DFT-PBEsol gives YRh₃B₂ (space group P6/mmm) an elastic constant C33 of 336.9 GPa, an elastic constant C44 of 113.7 GPa, a Poisson's ratio (Hill average) of 0.279, a longitudinal speed of sound in a polycrystal of 6.583 km/s, a transverse speed of sound in a polycrystal of 3.645 km/s and an elastic Debye temperature of 516.0 K.
DFT-PBEsol gives KTlBr2 (space group R-3m) (on the lattice of KTlI2) an elastic constant C33 of 13.51 GPa, an elastic constant C44 of 4.94 GPa, a Poisson's ratio (Hill average) of 0.192, a longitudinal speed of sound in a polycrystal of 1.820 km/s, a transverse speed of sound in a polycrystal of 1.124 km/s and an elastic Debye temperature of 106.0 K.
DFT-PBEsol predicts that Cd₄Ag₄Bi₃Sb (space group I4mm) (in the Mg₄Ag₄Bi₃Sb lattice) has an elastic constant C33 of 111.2 GPa, an elastic constant C44 of 3.81 GPa, a Poisson's ratio (Hill average) of 0.441, a longitudinal speed of sound in a polycrystal of 2.902 km/s, a transverse speed of sound in a polycrystal of 0.947 km/s and an elastic Debye temperature of 113.2 K.
DFT-PBEsol gives Ba₄Pd₄Li₃AgZn₄ (space group R3m) an elastic constant C33 of 55.94 GPa, an elastic constant C44 of 11.56 GPa, a Poisson's ratio (Hill average) of 0.331, a longitudinal speed of sound in a polycrystal of 3.263 km/s, a transverse speed of sound in a polycrystal of 1.641 km/s and an elastic Debye temperature of 190.9 K.